Sn5S2SeTe2 [R-3m, rhombohedral], at 4 GPa by DFT (r2SCAN) → change in volume -6.600 %
TiTlBr6 [R-3, rhombohedral] by optB88-vdW → density of states within about 0.2 eV of the Fermi level 0.578 states/eV per atom
Mg2V2O7 [C2/m, monoclinic] by DFT (PBEsol) (remark: doubtful) → mean electron effective mass 2.25 electron masses
Zr3CrAl2C2 [P3m1, trigonal] by vdW-DF → net magnetic moment 0.2 μB per atom